Computed values

| Formula | Symmetry | System | Theory | Remark | Result |
|---|---|---|---|---|---|
| CaSnAs2O8 | C2/m | neutral As vacancy, 48-atom cell | mTASK | - | total magnetic moment per cell 1 μ_B; highest spin moment of any atom 0.414 μ_B |
| InCrO3 | R-3 | neutral H interstitial, 40-atom cell | DFT-PBEsol | doubtful: the moment doesn't fit the electron count, so bands are partly filled on this k-mesh | total magnetic moment per cell 23.53 μ_B; highest spin moment of any atom 2.485 μ_B |
| ZrSe2Br2 | C2/m | Nb substituting for Zr, 1 in 10 | r²SCAN+D3(BJ) | - | total magnetic moment per cell 1 μ_B; highest spin moment of any atom 0.658 μ_B |
| LaHCl2 | R3m | neutral H vacancy, 28-atom cell | r²SCAN+D3(BJ) | - | total magnetic moment per cell 1 μ_B; highest spin moment of any atom 0.079 μ_B |
| Rb2CdSn | Cmcm | neutral interstitial Rb, 32-atom cell | DFT-HSE06 | doubtful | total magnetic moment per cell 1 μ_B |
| Hf2TiSiO8 | I-4m2 | Sc atom occupying a Ti lattice site, 1 in 4 | MS1 | - | total magnetic moment per cell 0.997 μ_B; highest spin moment of any atom 0.053 μ_B |
| ScMnCo2C | P2/m | Rh atom occupying a Co lattice site, 1 in 12 | DFT-r2SCAN | doubtful: the cells may be in different spin or electronic states, so their differences needn't come from the stated change | total magnetic moment per cell 25.52 μ_B; highest spin moment of any atom 2.657 μ_B |
| HgZn2S3 | Cm | Sb substituting for S (next to 2 Hg and 2 Zn), 1 in 15 | GAM | - | total magnetic moment per cell 0.999 μ_B; highest spin moment of any atom 0.187 μ_B |
| MnBi2Te4 | P-1 | Ti substituting for Bi (6-fold site), 1 in 8 | DFT-r2SCAN | not the ground state | total magnetic moment per cell 21 μ_B; highest spin moment of any atom 4.558 μ_B |
| double perovskite strontium aluminum niobate | - | Se atom occupying a Nb lattice site, 1 in 4 | DFT-PBEsol | - | total magnetic moment per cell 1 μ_B; highest spin moment of any atom 0.176 μ_B |
| barium metaniobate | Pbam | Ir atom occupying a Nb lattice site, 1 in 8 | vdW-DF2 | - | total magnetic moment per cell 1.999 μ_B; highest spin moment of any atom 1.046 μ_B |
| stannite copper zinc tin selenide | - | Rh atom occupying a Cu lattice site, 25% Rh | rSCAN | - | total magnetic moment per cell 2.078 μ_B; highest spin moment of any atom 1.292 μ_B |